formula & case & functional & remark & segregation energy from the film's middle (negative if favorable) [eV per La] \\
\hline
slab model of the orthorhombic Pca21 ZrO$_2$ (111) surface (free-standing, 6 cation layers) & polar axis c, with 1 × (OH⁻ added on the positive face and H⁺ added on the negative face), doped with 1 La for Zr and 1 interstitial H per 46 Å² cell, dopants in the outermost cation layer at the polarization's positive face & PBEsol on r²SCAN+rVV10 geometries & the same calculation in r2SCAN+rVV10 missed its lab check & -2.300 \\
unsupported ($\bar{1}$11) nanosheet comprising 6 cationic layers of m-Hf$_{0.5}$Zr$_{0.5}$O$_2$ (P21/c) & Hf and Zr in alternate planes, bare, doped with 1 La for Hf and 1 F for O per 44 Å² cell, dopants in the second cation layer & r²SCAN+rVV10 & this method missed its lab check & -0.044 \\